Simulation summary

At the r²SCAN+rVV10 level, BaBi2O4 (space group C2/m) shows a density of 7.78 g/cm³, an E_hull (compound itself excluded from the hull) of -11 meV/atom and a cohesive energy of 4.52 eV/atom.

According to r²SCAN+rVV10, Ca3ZnO (space group Imma) has a density of 3.06 g/cm³, an E_hull (compound itself excluded from the hull) of 52 meV/atom, a cohesive energy of 3.59 eV/atom and a N(E_F) of 0.55 per eV per atom.

According to r²SCAN, Y3MgO (space group Pm-3m) has a density of 4.51 g/cm³, an E_hull (compound itself excluded from the hull) of 28 meV/atom, a cohesive energy of 4.69 eV/atom and a N(E_F) of 0.45 per eV per atom.

According to r²SCAN, CaPd2AsP (space group I4/mmm) has a density of 6.61 g/cm³, an E_hull (compound itself excluded from the hull) of 48 meV/atom, a cohesive energy of 4.13 eV/atom and a N(E_F) of 0.39 per eV per atom.